formula; system; method; remark; result
Ru/o-ZrO2/Ru stack in short circuit ((111)-oriented Pca2_1 film, (0001)-oriented metal); 6 cation planes thick, hcp Ru strained to fit the film, abrupt single-domain model, polarization counted from cubic fluorite, with 1/2 N added for each outermost cation at its top interface, polarized away from the top interface; PBEsol on r2SCAN+rVV10 geometries; not checked against measurements; change in the top electron barrier on going from the stoichiometric to the off-stoichiometric interface 0.25 eV
non-crystalline In–Ga–Zn oxide with [In]:[Ga]:[Zn] = 2:3:1; "O atom (bonded to 2 In and 1 Ga; 3.77 Å from the defect) at an O vacancy holding two H (charge +2; as one H on metal and a hydroxyl; the missing O was bonded to 2 In and 2 Ga; nearest metals Ga at 1.9 Å, Ga at 2.4 Å, In at 2.5 Å, In at 3.0 Å and In at 3.4 Å)"; HSE06 on r2SCAN geometries; "such values missed their lab check; a learned potential made the glass"; oxygen-17 quadrupolar coupling C_Q 6.31 MHz